With PBEsol on HSE06 geometries, we obtain for Ge incorporated on the Zr sublattice next to Sc incorporated on the Zr sublattice (GeZr–ScZr) in m-ZrO₂ (charge 0, spin 1/2, about C1 symmetry, nucleus: Zr with 7 O at 2.04 to 2.32 Å, 3.68 Å from the atom with the most spin) (remark: a lower, rearranged state exists) a quadrupolar coupling constant of ⁹¹Zr of -30.0 MHz and a net spin within the atom's Voronoi cell of 0.001 electrons.